According to optB88-vdW//r2SCAN+rVV10, the reaction Ru(tmm)(CO)3 → Ru(tmm)(CO)2* + CO* (Ru(tmm)(CO)3 = tricarbonyl(trimethylenemethane)ruthenium) at a full inhibitor layer of dichlorodimethylsilane (bound by SiMe2Cl2 → SiC2H6Cl* + Cl*; 1.7 per nm²), less one molecule per cell, on bare TiN(100) (1.78 nm² cell) (remark: not checked against measurements; from a constrained structure, not a true saddle) has a saddle-point energy relative to the isolated reactants of -0.17 eV and a transition-state destabilization by the inhibitor (positive if raised), inhibited minus uninhibited surface at their respective best sites of 0.40 eV.
According to optB88-vdW//r2SCAN+rVV10, the reaction O-H* + Cu(hfac)2 → O-Cu(hfac)* + Hhfac (Cu(hfac)2 = bis(hexafluoroacetylacetonato)copper) at a full inhibitor layer of (dimethylamino)trimethylsilane (bound by SiMe3(NMe2) + H* → SiC3H9* + C2H7N; 2.8 per nm²), less one molecule per cell, on amorphous SiO2 with 4.1 OH per nm² (1.45 nm² cell) (remark: not checked against measurements; an unconfirmed saddle; one patch of a glass that a learned potential made; the slab has a lower form) has a saddle-point energy relative to the isolated reactants of -0.02 eV, an energy barrier with respect to the adsorbed state of 1.28 eV and a transition-state destabilization by the inhibitor (positive if raised), inhibited minus uninhibited surface at their respective best sites of 0.56 eV.
According to ωB97M-V//r2SCAN+rVV10, the reaction [C5H7O2]* + Zr(NMe2)4 → NMe2* + [C5H7O2]Zr(NMe2)3* (Zr(NMe2)4 = tetrakis(dimethylamido)zirconium) at a full inhibitor layer of acetylacetone (enol) (bound by Hacac + OH* → C5H7O2* + H2O; 3.0 per nm²) on hydroxylated monoclinic ZrO2(-111) facet bearing 4.5 bridging OH groups per square nanometer (1.33 nm² surface unit cell) (remark: not checked against measurements; a higher saddle may lie on the way; an unconfirmed saddle) has a saddle-point energy relative to the isolated reactants of 1.79 eV and an energy barrier with respect to the adsorbed state of 2.54 eV.
At the optB88-vdW//r2SCAN+rVV10 level, the reaction [C4H10Si]* + Ru(tmm)(CO)3 → [C4H10Si]Ru(tmm)(CO)2* + CO (Ru(tmm)(CO)3 = tricarbonyl(trimethylenemethane)ruthenium) at a full inhibitor layer of butylsilane (bound by SiH3(nBu) → SiC4H10* + H2; 6.3 per nm²), less one molecule per cell, on bare (0001) face of ruthenium (1.57 nm² surface unit cell) (remark: not checked against measurements; a structure isn't fully relaxed; from a constrained structure, not a true saddle; the reference layer relaxed to a lower form) shows a saddle-point energy relative to the isolated reactants of 6.28 eV and an energy barrier with respect to the adsorbed state of 6.85 eV.
According to optB88-vdW//r2SCAN+rVV10, the reaction [C6H5N]H* + HfCp(OMe)3 → [C6H5N]Hf(C5H5)(OMe)2* + MeOH (HfCp(OMe)3 = (cyclopentadienyl)trimethoxohafnium) at a full inhibitor layer of aniline (bound by aniline → C6H6N* + ½ H2; 2.7 per nm²) on bare (110) face of tungsten (1.48 nm² surface unit cell) (remark: not checked against measurements) has a saddle-point energy relative to the isolated reactants of 0.08 eV, an energy barrier with respect to the adsorbed state of 1.11 eV, a ΔEr for forming the adsorbed products from the non-interacting reactants of -0.14 eV and an overall energy change of reaction from isolated reactants to isolated products of 0.28 eV.
At the r2SCAN+rVV10 level, the reaction [C2H2N3]* + HfCp(NMe2)3 → NMe2* + [C2H2N3]Hf(C5H5)(NMe2)2* (HfCp(NMe2)3 = (cyclopentadienyl)tris(dimethylamido)hafnium) at a full inhibitor layer of 1,2,4-triazole (bound by triazole + OH* → C2H2N3* + H2O; 4.2 per nm²), less one molecule per cell, on a-HfO2 (6.7 OH/nm²) (1.19 nm² surface unit cell) (remark: not checked against measurements; an unconfirmed saddle; one patch of a glass that a learned potential made) shows a saddle-point energy relative to the isolated reactants of 0.42 eV and an energy barrier with respect to the adsorbed state of 1.43 eV.
According to r2SCAN+rVV10, the reaction [C4H10O3P]* + Ru(tmm)(CO)3 → [C4H10O3P]Ru(tmm)(CO)2* + CO (Ru(tmm)(CO)3 = tricarbonyl(trimethylenemethane)ruthenium) at a full inhibitor layer of butylphosphonic acid (bound by BuPO3H2 → PC4H10O3* + ½ H2; 5.4 per nm²) on bare Co(0001) (1.47 nm² cell) (remark: not checked against measurements; a structure isn't fully relaxed; from a constrained structure, not a true saddle) has a saddle-point energy relative to the isolated reactants of 6.27 eV and an energy barrier with respect to the adsorbed state of 6.61 eV.
At the r2SCAN+rVV10 level, the reaction [C2H3O2]* + Hf(NMe2)4 → NMe2* + [C2H3O2]Hf(NMe2)3* (Hf(NMe2)4 = tetrakis(dimethylamido)hafnium) at a full inhibitor layer of acetic acid (bound by AcOH → C2H3O2* + ½ H2; 7.2 per nm²) on bare (111) face of platinum (1.67 nm² surface unit cell) (remark: not checked against measurements; a structure isn't fully relaxed; from a constrained structure, not a true saddle) shows a saddle-point energy relative to the isolated reactants of 2.65 eV and an energy barrier with respect to the adsorbed state of 3.22 eV.
According to HSE06-D3(BJ)//r2SCAN+rVV10, the reaction O-H* + Ru(EtCp)2 → O-Ru(EtCp)* + EtCpH (Ru(EtCp)2 = bis(ethylcyclopentadienyl)ruthenium) at a full inhibitor layer of butanethiol (bound by BuSH + OH* → C4H9S* + H2O; 5.5 per nm²), less one molecule per cell, on (0001)-oriented wurtzite ZnO with a hydroxyl-terminated surface carrying 5.6 bridged OH groups/nm² (1.44 nm² surface unit cell) (remark: not checked against measurements; from a constrained structure, not a true saddle; the polar slab has an unscreened field) has a saddle-point energy relative to the isolated reactants of 4.33 eV, an energy barrier with respect to the adsorbed state of 4.89 eV and a transition-state destabilization by the inhibitor (positive if raised), inhibited minus uninhibited surface at their respective best sites of 3.35 eV.
According to optB88-vdW//r2SCAN+rVV10, the reaction InCp → C5H4In* + H* (by C-H scission; InCp = (cyclopentadienyl)indium) at a full inhibitor layer of (dimethylamino)trimethylsilane (bound by SiMe3(NMe2) → SiC5H14N* + ½ H2; 2.0 per nm²) on bare (110) face of molybdenum (1.54 nm² surface unit cell) (remark: not checked against measurements; a higher saddle may lie on the way; the inhibitors move aside, over an unknown barrier; the top may be a constrained point on the way into the layer) has a saddle-point energy relative to the isolated reactants of 0.00 eV and a transition-state destabilization by the inhibitor (positive if raised), inhibited minus uninhibited surface at their respective best sites of 1.82 eV.
According to HSE06-D3(BJ)//r2SCAN+rVV10, the reaction [C4H9S]* + Hf(NMe2)4 → NMe2* + [C4H9S]Hf(NMe2)3 (Hf(NMe2)4 = tetrakis(dimethylamido)hafnium) at a full inhibitor layer of butanethiol (bound by BuSH + OH* → C4H9S* + H2O; 5.8 per nm²), less one molecule per cell, on hexagonal-phase La2O3(0001) hydroxylated to 10.0 OH groups/nm² (1.20 nm² surface unit cell) (remark: not checked against measurements; from a constrained structure, not a true saddle; other bonds change too; the slab has a lower form; the surface has many forms, and lower ones may exist) has a saddle-point energy relative to the isolated reactants of 3.51 eV and an energy barrier with respect to the adsorbed state of 4.25 eV.
At the optB88-vdW//r2SCAN+rVV10 level, the reaction O-H* + Hf(NMe2)4 → O-Hf(NMe2)3* + HNMe2 (Hf(NMe2)4 = tetrakis(dimethylamido)hafnium) at a full inhibitor layer of bis(dimethylamino)dimethylsilane (bound by SiMe2(NMe2)2 + H* → SiC4H12N* + C2H7N; 2.8 per nm²), less one molecule per cell, on wurtzite CoO(0001) with 5.7 bridging OH per nm² (a model of cobalt's native oxide) (1.40 nm² cell) (remark: not checked against measurements; from a constrained structure, not a true saddle; this method nearly closes the oxide's gap) shows a saddle-point energy relative to the isolated reactants of -0.54 eV and an energy barrier with respect to the adsorbed state of 0.53 eV.
According to optB88-vdW//r2SCAN+rVV10, the reaction [C4H9S]* + TiBr4 → Br* + [C4H9S]TiBr3 at a full inhibitor layer of butanethiol (bound by BuSH → C4H9S* + ½ H2; 6.1 per nm²), less one molecule per cell, on bare (111) face of copper (1.48 nm² surface unit cell) (remark: not checked against measurements; the top may be a constrained point on the way into the layer) has a saddle-point energy relative to the isolated reactants of 0.43 eV.
At the optB88-vdW//r2SCAN+rVV10 level, the reaction Ru(EtCp)2 → Ru(EtCp)* + EtCp* (Ru(EtCp)2 = bis(ethylcyclopentadienyl)ruthenium) at a full inhibitor layer of butanethiol (bound by BuSH → C4H9S* + ½ H2; 7.0 per nm²), less one molecule per cell, on bare (111) face of rhodium (0.99 nm² surface unit cell) (remark: not checked against measurements; a surface atom is drawn up, over an unknown barrier; from a constrained structure, not a true saddle; its electronic state is in doubt; r2SCAN+rVV10's magnetism here may be an artefact; the reference layer relaxed to a lower form) shows a saddle-point energy relative to the isolated reactants of 4.51 eV, an energy barrier with respect to the adsorbed state of 5.43 eV and a transition-state destabilization by the inhibitor (positive if raised), inhibited minus uninhibited surface at their respective best sites of 6.64 eV.
According to r2SCAN+rVV10, the reaction MoO2Cl2 → MoOCl2(H)* + O* (in which the surface's Si-Ge bond parts, with what it took from the surface in brackets) at a full inhibitor layer of (dimethylamino)trimethylsilane (bound by SiMe3(NMe2) + H* → SiC3H9* + C2H7N; 3.3 per nm²), less one molecule per cell, on OH/H-terminated Si0.5Ge0.5(100) (Si-OH and Ge-H on every dimer, alternating from side to side along the row) (1.22 nm² surface unit cell) (remark: not checked against measurements; a structure isn't fully relaxed; from a constrained structure, not a true saddle; one random arrangement of the alloy) has a saddle-point energy relative to the isolated reactants of 0.40 eV, an energy barrier with respect to the adsorbed state of 1.24 eV and a transition-state destabilization by the inhibitor (positive if raised), inhibited minus uninhibited surface at their respective best sites of 0.37 eV.
According to HSE06-D3(BJ)//r2SCAN+rVV10, the reaction Ru(PhEt)* + H2 → Ru(PhEt)(H2) (which leaves the surface, with the co-reactant's H-H bond parted) on amorphous Si3N4 with 4.3 NH2 and 4.3 NH per nm², carrying the product of Ru(PhEt)(Et-chd) → Ru(PhEt)* + Et-chd (1.16 nm² surface unit cell) (remark: not checked against measurements; a higher saddle may lie on the way; a lower path may exist; a spin crossing wasn't calculated; its edge-sharing tetrahedra may be unusually reactive; its electronic state is in doubt; one patch of a glass that a learned potential made; the precursor's own reaction is doubtful; the reference surface relaxed to a lower form; the slab has a lower form; the surface rearranged as it relaxed) has a saddle-point energy relative to the isolated reactants of 0.38 eV.